Calculated properties

When SrLaCuIn (space group F-43m) is calculated with GGA-PBEsol, the elastic Debye temperature is 185.7 K.

When KHBr2 (space group I4/mcm) is calculated with GGA-PBEsol, the elastic Debye temperature is 168.5 K.

We ran GGA-PBEsol on Al₉NbTa₂ (space group Fmmm) and found that its elastic Debye temperature is 554.6 K.

When AlLaPtAu (space group R3m) is calculated with GGA-PBEsol, the elastic Debye temperature is 193.6 K.

We ran GGA-PBEsol on C₃Hf₂NTa₂ (space group Pmmm) and found that its elastic Debye temperature is 555.2 K.

When Ca2MgSe3 (space group P-3m1) is calculated with GGA-PBEsol, the elastic Debye temperature is 340.5 K.

We ran PET-OMat-S (machine-learned potential) on NPSr₃ (space group Cm) and found that its elastic Debye temperature is 194.9 K.

We ran PET-OMat-S+D3(BJ) (machine-learned potential) on AlAsO₄ (space group I4₁md) and found that its elastic Debye temperature is 733.7 K.

When C₄HfSnTi₂ (space group P3m1) is calculated with GGA-PBEsol, the elastic Debye temperature is 385.8 K.

When IrRuSi₂ (space group Pmn2₁) is calculated with GGA-PBEsol, the elastic Debye temperature is 483.4 K.

We ran GGA-PBEsol on TiAgZnGa (space group P4mm) and found that its elastic Debye temperature is 329.8 K.

We ran GGA-PBEsol on ordered Zn₀.₂Cd₀.₈Se (space group I4̄) and found that its elastic Debye temperature is 197.4 K.